Computed values

According to r2SCAN, an ordered alloy with scandium at a site fraction x = 1/16 on the molybdenum sublattice of Mo (Im-3m, no. 229) (neutral Mo15Sc supercell, space group Pm-3m, uniaxial tension along [100], transverse stresses relaxed) has an interatomic distance for the most elongated Mo–Mo neighbor pair under 12.5% tensile strain of 3.674 Å, an interatomic distance for the most elongated Mo–Mo neighbor pair under 13.9% tensile strain of 3.752 Å, an interatomic distance for the most elongated Mo–Mo neighbor pair under 15% tensile strain of 3.809 Å, an interatomic distance for the most elongated Mo–Mo neighbor pair under 16.2% tensile strain of 3.878 Å and an interatomic distance for the most elongated Mo–Mo neighbor pair under 17.5% tensile strain of 3.941 Å.